Q: What does DFT-HSE06 give for Cs2Sn(OH)6 in R-3?
A: The calculated min. direct gap is 5.67 eV and the calculated electronic band gap Eg with SOC included is 5.57 eV.

Task: estimate the DD-r2SCANH result for the lithium magnesium titanium oxide Li2MgTiO4 in I-4.
Answer: DD-r²SCANH Eg(min. direct) − Eg(fundamental) 0.31 eV

Task: estimate the DFT-r2SCAN result for NiP2 in R-3.
Answer: static relative permittivity 28.2

Q: What does DFT-r2SCAN give for TmTl6 in Fm-3m?
A: The density is 11.21 g/cc, the formation energy ΔEcp relative to the most competing phases is 63 meV/atom and the N(EF) is 0.62 per eV per atom.